As substituting for Se (site 2 of 4) in In5Ga3Te4Se4 (space group P3m1) (1 in 12) was studied in HSE06+D3(BJ) (remark: doubtful: the moment doesn't fit the electron count, so bands are partly filled on this k-mesh), where its total magnetization of the cell equals 0.504 μB and its largest local spin magnetic moment μ_spin equals 0.139 μB.
N incorporated on the O sublattice (NO) (site 2 of 3) in ordered Hg0.25Zn0.75O (space group Pmn21, #31) (1 in 16) was studied in r2SCAN meta-GGA, where its total magnetization of the cell equals 1 μB and its largest local spin magnetic moment μ_spin equals 0.474 μB.